Calculated properties

- rhombohedral LiGeS (space group R-3m): HSE06 calculated least direct gap 0.58 eV, calculated band gap with spin-orbit coupling 0.50 eV
- monoclinic NbS2Cl2 (space group C2/m): HSE06 calculated least direct gap 2.43 eV, calculated band gap with spin-orbit coupling 2.42 eV; vs measured: band gap = 1.89 eV (single crystal, 298 K, indirect, optical absorption)
- KY3H4F6 (space group Fm-3m): HSE06 calculated least direct gap 4.40 eV, density 3.75 g/cm³
- GaSbTe (space group Pnma): r²SCAN calculated least direct gap 0.91 eV
- orthorhombic HgZn2O3 (space group Fdd2): HSE06 calculated least direct gap 0.89 eV, calculated band gap with spin-orbit coupling 0.85 eV
- tetragonal YIn3N4 (space group I-42m): HSE06+D3 calculated least direct gap 2.02 eV, calculated band gap with spin-orbit coupling 1.88 eV, density 6.47 g/cm³, energy above competing phases 127 meV/atom
- orthorhombic BiSb3O6 (space group Pnma): HSE06 calculated least direct gap 3.91 eV
- BiTa3O9 (space group Pnma): HSE06 calculated least direct gap 4.14 eV, calculated band gap with spin-orbit coupling 4.00 eV